r2SCAN predicts that Ba3CoON2 [P4/mmm] has a formation energy of -1.19 eV atom⁻¹. r2SCAN predicts that monoclinic uranium chromium phosphide UCrP [P2_1/m, No. 11] has a size of the spin moment per chromium atom with spin-orbit interaction included of 2.61 μB.